{"compound": "InAlBP3", "space_group": "Pmn21, no. 31", "method": "HSE06", "theoretical E_g [eV]": 1.15}
{"compound": "Au5Ag4", "space_group": "I4/mmm, no. 139", "system": "neutral Ag-site vacancy, Au-rich limit, 27-atom supercell", "method": "LDA", "remark": "doubtful: it includes the strain energy of another functional's geometry", "formation energy E_f [eV]": 1.06}
{"compound": "V2Mn3CoSi2", "space_group": "R3m, no. 160", "system": "neutral Mn-site vacancy (site 1 of 3), 32 atoms per supercell", "method": "HSE06", "remark": "doubtful: a missing or small moment may come from starting with too little spin, or none", "density of electronic states g(E) within roughly 0.4 eV on either side of the Fermi level [states/eV per atom]": 0.340}
{"compound": "Sc3Zn4Al2", "space_group": "C2/m, no. 12", "method": "PBEsol", "Θ_D (elastic) [K]": 455.4}
{"compound": "Ca4Mg(110) surface", "space_group": "I4/m, no. 87", "system": "d_slab = 20.3 Å", "method": "HISS", "WF [eV]": 2.94}
{"compound": "ordered In0.5Al0.5O", "space_group": "R-3m, no. 166", "system": "Ti dopant on an Al site, 1 out of 7", "method": "SG4", "remark": "doubtful", "ΔE_sub [eV]": 0.08}
{"compound": "MnPt3O8", "system": "Cr dopant on a Pt site in a sheet, 1 out of 9", "method": "r²SCAN+rVV10", "theoretical max. energy gap near E_F [eV]": 1.243, "theoretical E_gap (HOMO-LUMO) [eV]": 0.313}
{"compound": "ZrTiSe3Te", "space_group": "Pm", "system": "As substituting for Te (next to 2 Ti and 1 Zr), 1 in 4", "method": "optB88-vdW", "remark": "doubtful: it includes the strain energy of another functional's geometry", "ΔE_sub [eV]": 0.89}
{"compound": "La2PbI2", "space_group": "R-3m", "method": "LDA", "ΔH_f [eV/atom]": -1.33}
{"compound": "Hf3Ga3AlTl5", "space_group": "F222, no. 22", "method": "SevenNet-0 (machine-learned potential)", "average volume per atom [Å³ per atom]": 21.5}
{"compound": "MnS6F2", "space_group": "C2/m, no. 12", "method": "r²SCAN+D3(BJ)", "remark": "not the ground state; doubtful", "hole eff. mass (directional harmonic avg.) [m_e]": 3.187}
{"compound": "Nb4W3", "space_group": "R-3m", "system": "(0001) surface, 19.4 Å film", "method": "HISS+SOC", "remark": "doubtful: it includes the strain energy of another functional's geometry", "surface energy per unit area [J/m2]": 3.64}
{"compound": "K2HgTe2(001) surface", "space_group": "C2/m, no. 12", "system": "d_slab = 8.4 Å", "method": "r2SCAN", "conduction band minimum below the vacuum level [eV]": 1.92}
{"compound": "Ag2InGaTe4", "space_group": "I-42m", "system": "(100) surface, 15.7 Å film", "method": "PBEsol", "surface energy per unit area [J/m2]": 0.49}
{"compound": "RbSbS2", "space_group": "P-1, no. 2", "system": "As dopant on a S site (site 4 of 4), 1 out of 16", "method": "DSH", "theoretical max. energy gap near E_F [eV]": 1.831, "theoretical E_gap (HOMO-LUMO) [eV]": 1.831, "total spin magnetic moment of the cell [Bohr magnetons]": 1}
{"compound": "Al2GeO5", "space_group": "Cmcm", "system": "(001) surface, 9.4 Å film", "method": "PBEsol", "surface energy per unit area [J/m2]": 1.40}
{"compound": "Ni6SnTeSe(100) surface", "space_group": "I4mm, no. 107", "system": "d_slab = 5.6 Å", "method": "r2SCAN", "remark": "doubtful: the cells may differ in a second way, such as a distortion that only some of them made, so their differences needn't come from the stated change", "density of electronic states g(E) within roughly 0.2 eV on either side of the Fermi level [states/eV per atom]": 0.716}
{"compound": "Mg3CdIr4Rh4Al4", "space_group": "P-43m, no. 215", "method": "r2SCAN", "ΔH_f [eV/atom]": -0.74}
{"compound": "LiFeCl4", "space_group": "I-4, no. 82", "method": "PBEsol", "CBM effective mass [m_e]": 5.03}
{"compound": "SrLaIr4Ge4", "space_group": "P4/mmm, no. 123", "system": "neutral Ge-site vacancy (site 1 of 2), 30 atoms per supercell", "method": "r2SCAN", "density of electronic states g(E) within roughly 0.4 eV on either side of the Fermi level [states/eV per atom]": 0.372}
{"compound": "SrCu3Ge2", "space_group": "C2/m", "system": "(110) surface, 11.6 Å film", "method": "HSE06", "theoretical E_g [eV]": 0.00}
{"compound": "Hf3Te2", "space_group": "I4/mmm", "system": "Au substituting for Hf (13-fold site), 1 in 15", "method": "HSE06", "density of electronic states g(E) within roughly 0.4 eV on either side of the Fermi level [states/eV per atom]": 0.371}
{"compound": "Ca3AlO", "space_group": "Pm-3m, no. 221", "method": "LDA", "density of electronic states g(E) within roughly 0.4 eV on either side of the Fermi level [states/eV per atom]": 0.584}
{"compound": "Ti4CrAlC2", "space_group": "P-6m2, no. 187", "method": "MACE-MPA-0 (machine-learned potential)", "remark": "without LO-TO splitting", "maximum zone-center phonon frequency (no LO-TO splitting) [cm^-1]": 561}